orthorhombic V$_{2}$Pd$_{8}$Ge (#71) | r2SCAN | Ge 4p orbital occupancy per atom: 2.8 | Ge 4p-band center vs. E$_{F}$ (occupied states): -4.34 eV
orthorhombic Na$_{2}$MgPo$_{2}$ (#72) | r2SCAN + spin-orbit coupling | r²SCAN energy gap with spin-orbit interaction: 1.09 eV
monoclinic Tl$_{3}$Sc$_{2}$PaTe$_{6}$ (#12) | r2SCAN+rVV10 | magnetic moment: 0.2 μ_B/atom
orthorhombic Mg$_{3}$SeS$_{2}$ (#71) | r2SCAN | ⟨V$_{Bader}$⟩(Mg): 5.8 Å3 | ⟨V$_{Bader}$⟩(Se): 33.1 Å3 | ⟨V$_{Bader}$⟩(S): 30.4 Å3
orthorhombic CaEuAu$_{2}$Ge$_{2}$ (#44) | r2SCAN | magnitude of the Eu spin magnetic moment with spin-orbit coupling: 6.78 μ_B | net spin magnetic moment including spin–orbit interaction: 7.13 μB per formula unit
orthorhombic MnFeZn$_{2}$ (#65) | r2SCAN | formation energy: 0.0 eV/atom
Y3CoCu2 (Pnma) | r2SCAN | magnetic moment: 0.0 μ_B/atom
orthorhombic Y$_{5}$GaBi$_{2}$ (#55) | r2SCAN | Curie point: 431 K | mean-field ordering temperature: 555 K | Curie–Weiss temperature: 555 K | magnon band width: 142 meV
monoclinic SrPdNpS$_{3}$ (#11) | r2SCAN | mean net atomic charge of Sr from Bader analysis: 1.54 e | mean net atomic charge of Pd from Bader analysis: -0.04 e | mean net atomic charge of Np from Bader analysis: 1.92 e | mean net atomic charge of S from Bader analysis: -1.14 e
monoclinic FrTlO (#12) | r2SCAN + spin-orbit coupling | spin splitting of the valence band: 0.00 meV | spin-splitting coefficient α$_{VB}$: 0.00 eV Å | magnitude of the conduction-band spin splitting: 0.00 meV | k-linear conduction-band spin-splitting coefficient: 0.00 eV Å
orthorhombic La$_{7}$Pt$_{2}$Ge$_{2}$ (#44) | r2SCAN | mean net atomic charge of La from Bader analysis: 1.13 e | mean net atomic charge of Pt from Bader analysis: -2.03 e | mean net atomic charge of Ge from Bader analysis: -1.91 e
tetragonal BaPd$_{2}$S$_{3}$ (#92) | r2SCAN | formation energy: -1.1 eV/atom
CsCdVCl6 (C2) | HSE06 | theoretical band gap: 3.1 eV
Ag3Br5 (P-1) | r2SCAN+rVV10 | cell volume per atom: 27 A^3/atom
monoclinic NbIrSi (#11) | r2SCAN | Nb 4d orbital occupancy per atom: 4.3 | Nb 4d-band center vs. E$_{F}$ (occupied states): -2.90 eV | Ir 5d orbital occupancy per atom: 8.0 | Ir 5d-band center vs. E$_{F}$ (occupied states): -3.78 eV | Si 3p orbital occupancy per atom: 2.9 | Si 3p-band center vs. E$_{F}$ (occupied states): -4.54 eV
TiCoNiSn (F-43m) | r2SCAN (remark: metallic, and in good metals electrons carry most of the heat) | bulk/shear modulus ratio: 2.32 | longitudinal sound velocity: 5.51 km s⁻¹ | sound velocity v$_{T}$ (shear mode): 2.89 km s⁻¹ | average speed of sound: 3.23 km s⁻¹ | θ$_{Debye}$: 398 K | amorphous limit of the lattice thermal conductivity: 1.1 W/(m K)
Sc2MgRh2 (P4/mbm) | r2SCAN | cell volume per atom: 18 A^3/atom
VNi2Pd6 (C2/m) | r2SCAN | magnetic moment: 0.1 μ_B/atom
CaSeO4 (P6422) | r2SCAN | ⟨V$_{Bader}$⟩(Ca): 12.3 Å3 | ⟨V$_{Bader}$⟩(Se): 8.4 Å3 | ⟨V$_{Bader}$⟩(O): 16.8 Å3
tetragonal MgMn$_{2}$Ga$_{2}$ (#127) | r2SCAN | Mn-3d N(E$_{F}$) per eV per Mn atom: 0.27 | Ga-4s N(E$_{F}$) per eV per Ga atom: 0.037 | Ga-4p N(E$_{F}$) per eV per Ga atom: 0.16
V13Mo2 (P-1) | r2SCAN | V-3d N(E$_{F}$) per eV per V atom: 0.98 | Mo-4d N(E$_{F}$) per eV per Mo atom: 0.46
Pd4Cu4Au3 (Immm) | r2SCAN | CIELAB lightness L*: 81 | a*: 2 | b*: 6 | C* value in CIELAB color space: 6
Cu2V7S12 (P-1) | r2SCAN | mean net atomic charge of Cu from Bader analysis: 0.68 e | mean net atomic charge of V from Bader analysis: 1.50 e | mean net atomic charge of S from Bader analysis: -0.99 e
triclinic In$_{2}$(SO$_{4}$)$_{3}$·5H$_{2}$O (#2) | HSE06 | theoretical smallest direct band-gap energy E$_{g}$,dir: 6.33 eV | theoretical band gap including spin-orbit coupling: 6.33 eV